In$_{2}$GaPAs$_{2}$ (space group P1, triclinic), neutral $\mathrm{Ga_{In}}$ defect (site 2 of 3), pure-element reservoirs, 36-atom supercell | r2SCAN | formation energy E$_{f}$ -0.03 eV
ZrV$_{6}$Sn$_{4}$ intermetallic (space group C2/m, monoclinic), neutral $\mathrm{Va_{Sn}}$ defect (12-fold site), pure-element reservoirs, 33-atom supercell | SCAN+rVV10 (remark: doubtful: it includes the strain energy of another functional's geometry) | formation energy E$_{f}$ 3.76 eV
CoNi$_{2}$InSb (cobalt nickel indium antimonide) (space group P$\bar{6}$m2, hexagonal), neutral $\mathrm{In_{i}}$ defect, pure-element reservoirs, 30-atom supercell | SCAN (remark: doubtful: it includes the strain energy of another functional's geometry) | formation energy E$_{f}$ 0.05 eV
WNi$_{14}$Ga intermetallic (space group P4/mmm, tetragonal), neutral $\mathrm{v_{Ni}}$ defect (site 2 of 5), pure-element reservoirs, 32-atom supercell | MACE-MPA-0 (machine-learned potential) | formation energy E$_{f}$ 1.21 eV
CoPt$_{6}$Sn intermetallic (space group P4/mmm, tetragonal), neutral $\mathrm{Co_{Sn}}$ defect, pure-element reservoirs, 32-atom supercell | r²SCAN+rVV10 (remark: doubtful: it includes the strain energy of another functional's geometry) | formation energy E$_{f}$ 1.39 eV
Y$_{2}$Sc$_{3}$GaN$_{6}$ (yttrium scandium gallium nitride) (space group C2/m, monoclinic), neutral $\mathrm{O_{i}}$ defect, pure-element reservoirs, 36-atom supercell | r²SCAN+D3(BJ) (remark: doubtful: it includes the strain energy of another functional's geometry) | formation energy E$_{f}$ -0.81 eV
MgZnSiO$_{4}$ (space group Pmc2$_{1}$, orthorhombic), neutral $\mathrm{v_{Mg}}$ defect, pure-element reservoirs, 28-atom supercell | r2SCAN | formation energy E$_{f}$ 7.63 eV
Ba$_{6}$HfO$_{8}$ (barium hafnium oxide) (space group Fm$\bar{3}$m, cubic), neutral $\mathrm{v_{Ba}}$ defect, pure-element reservoirs, 30-atom supercell | rMS-RPBEl (remark: doubtful: it includes the strain energy of another functional's geometry) | formation energy E$_{f}$ 6.24 eV